Relaxed structures from a DFT study of a free-standing 0.76 nm diameter [100] nanowire of HfN (Fm-3m); 18 atoms per repeat

They can include metastable forms, forms that only their symmetry keeps from distorting, and reference structures, such as a clean host or a free molecule. Many lattices were held, and may come from another functional.

A wire (9 Hf and 9 N atoms), relaxed in PBEsol:
18
Lattice="4.5065 0 0 0 17.4 0 0 -8.7 15.0688" pbc="T F F"
N 2.249 4.375 4.437
Hf 4.503 4.369 4.629
N 4.502 2.693 5.901
N 4.502 6.031 5.927
Hf 2.249 2.821 6.017
Hf 2.249 5.895 6.046
N 2.248 1.174 7.512
Hf 4.502 1.365 7.509
N 2.248 4.351 7.535
Hf 4.502 4.35 7.534
Hf 4.502 7.335 7.559
N 2.249 7.526 7.556
Hf 2.248 2.805 9.022
N 4.501 2.669 9.142
Hf 2.248 5.879 9.052
N 4.501 6.007 9.168
Hf 4.501 4.331 10.44
N 2.247 4.325 10.631

A wire (9 Hf and 9 N atoms), relaxed in PBEsol:
18
Lattice="4.5065 0 0 0 17.4 0 0 -8.7 15.0688" pbc="T F F"
N 2.253 4.35 4.4
Hf 0 4.35 4.589
N 0 2.705 5.889
N 0 5.995 5.889
Hf 2.253 2.829 6.013
Hf 2.253 5.872 6.012
N 2.253 1.218 7.534
Hf 0 1.406 7.535
Hf 0 4.35 7.534
N 2.253 4.35 7.534
Hf 0 7.294 7.534
N 2.253 7.482 7.535
Hf 2.253 2.829 9.057
Hf 2.253 5.871 9.056
N 0 2.705 9.18
N 0 5.995 9.18
Hf 0 4.35 10.48
N 2.253 4.35 10.669

A wire (9 Hf and 9 N atoms), relaxed in r2SCAN:
18
Lattice="4.5065 0 0 0 17.4 0 0 -8.7 15.0688" pbc="T F F"
N 2.248 4.374 4.453
Hf 4.501 4.372 4.624
N 4.502 2.681 5.883
N 4.501 6.044 5.908
Hf 2.248 2.802 5.984
Hf 2.248 5.923 6.006
N 2.248 1.211 7.511
Hf 4.502 1.374 7.512
N 2.249 4.35 7.535
Hf 4.502 4.35 7.534
Hf 4.502 7.326 7.556
N 2.248 7.488 7.558
Hf 2.249 2.777 9.063
Hf 2.249 5.898 9.085
N 4.502 2.656 9.16
N 4.502 6.019 9.186
Hf 4.502 4.328 10.445
N 2.249 4.326 10.615
